Calculated properties

Within transition-state theory on ωB97M-V//r²SCAN+rVV10, the reaction [C6H5N]H* + Hf(NMe2)4 → [C6H5N]Hf(NMe2)3* + HNMe2 (Hf(NMe2)4 = tetrakis(dimethylamido)hafnium) at a full inhibitor layer of aniline (bound by aniline + OH* → C6H6N* + H2O; 3.9 per nm²) on amorphous Ta2O5 with 4.7 OH per nm² (1.27 nm² cell, gas at 10 Pa) (remark: not checked against measurements; from a constrained structure, not a true saddle; one patch of a glass that a learned potential made; the slab has a lower form; with estimated vibrations) is found to have a log10 of the site-normalised net rate (s⁻¹) at 150 °C, parallel reactions not considered of -12.9, a log10 of the site-normalised net rate (s⁻¹) at 250 °C, parallel reactions not considered of -11.7 and a log10 of the site-normalised net rate (s⁻¹) at 350 °C, parallel reactions not considered of -10.9. The reaction HfCl4 → HfCl3* + Cl* at a full inhibitor layer of (dimethylamino)trimethylsilane (bound by SiMe3(NMe2) + H* → SiC3H9* + C2H7N; 2.5 per nm²) on OH-terminated amorphous HfO2 (6.7 OH nm⁻²) (1.19 nm² slab cell, gas phase at 10 Pa) was studied in transition-state theory on ωB97M-V//r²SCAN+rVV10 (remark: not checked against measurements; a higher saddle may lie on the way; from a constrained structure, not a true saddle; one patch of a glass that a learned potential made; the product can fall back, so it assumes a further step that takes 1 s; with estimated vibrations), where its log10 of the site-normalised net rate (s⁻¹) at 150 °C, parallel reactions not considered equals 2.5, its log10 of the site-normalised net rate (s⁻¹) at 250 °C, parallel reactions not considered equals 2.2 and its log10 of the site-normalised net rate (s⁻¹) at 350 °C, parallel reactions not considered equals 0.1. Within transition-state theory on ωB97M-V//r²SCAN+rVV10, the reaction O-[C3H9Si]* + MoO2Cl2 → O-MoOCl2(O[C3H9Si])* at a full inhibitor layer of (dimethylamino)trimethylsilane (bound by SiMe3(NMe2) + H* → SiC3H9* + C2H7N; 2.5 per nm²), less one molecule per cell, on OH-terminated α-cristobalite SiO2(101) (single silanols, 4.9 OH/nm²) (1.63 nm² slab cell, gas phase at 10 Pa) (remark: not checked against measurements; the product can fall back, so it assumes a further step that takes 1 s; with estimated vibrations) is found to have a log10 of the site-normalised net rate (s⁻¹) at 250 °C, parallel reactions not considered of -15.4, a log10 of the site-normalised net rate (s⁻¹) at 400 °C, parallel reactions not considered of -12.2 and a log10 of the site-normalised net rate (s⁻¹) at 550 °C, parallel reactions not considered of -11.5. Within transition-state theory on rev-vdW-DF2//r²SCAN+rVV10, the reaction Ru(tmm)(CO)3 → Ru(tmm)(CO)2* + CO* (Ru(tmm)(CO)3 = tricarbonyl(trimethylenemethane)ruthenium) at a full inhibitor layer of ethanol (bound by EtOH → C2H5O* + ½ H2; 6.7 per nm²) on clean TiN(100) (1.78 nm² slab cell, gas phase at 10 Pa) (remark: not checked against measurements; its electronic state is in doubt; the product can fall back, so it assumes a further step that takes 1 s; with estimated vibrations) is found to have a log10 of the site-normalised net rate (s⁻¹) at 150 °C, parallel reactions not considered of -28.2, a log10 of the site-normalised net rate (s⁻¹) at 250 °C, parallel reactions not considered of -23.8 and a log10 of the site-normalised net rate (s⁻¹) at 350 °C, parallel reactions not considered of -22.0.